KLi3Al4Se6(001) surface (C2/m) by r2SCAN+rVV10 -> ionization energy 4.10 eV